DFT results

O32ThZr15 (P1)
functional: PBE0
density: 6.10 g/cm³
energy above competing phases: 26 meV/atom

CaSn4Te5 (I4/mmm)
functional: r²SCAN+rVV10
density: 6.00 g/cm³
energy above competing phases: 10 meV/atom
cohesive energy: 3.46 eV/atom

Fe3Co6NiGa2 (P-3m1)
functional: DFT (r2SCAN)
density: 8.77 g/cm³
energy above competing phases: 56 meV/atom
cohesive energy: 4.57 eV/atom
states at Fermi level: 0.25 per eV per atom

KAuTe (P63/mmc)
functional: DFT (r2SCAN)
density: 6.42 g/cm³
energy above competing phases: -49 meV/atom
cohesive energy: 2.95 eV/atom

germanium(IV) iodide (GeI4) (P2_1/c)
functional: r²SCAN+rVV10
density: 4.55 g/cm³
energy above competing phases: -53 meV/atom
cohesive energy: 2.27 eV/atom
lab value: GeI4 (Pa-3): cohesive energy 1.92 eV per atom (heats of formation); GeI4 (cubic, Pa-3): density 4.322 g/cm³ (299 K)

Ge3Sn (P-4m2)
functional: DFT (PBEsol)
density: 5.44 g/cm³
energy above competing phases: 49 meV/atom
states at Fermi level: 0.06 per eV per atom

Nb5S4 (I4/m)
functional: r²SCAN+rVV10
density: 6.39 g/cm³
energy above competing phases: 6 meV/atom
cohesive energy: 6.17 eV/atom
states at Fermi level: 0.51 per eV per atom

KS4SiY (P2_1)
functional: DFT (r2SCAN)
density: 2.72 g/cm³
energy above competing phases: -37 meV/atom
cohesive energy: 4.70 eV/atom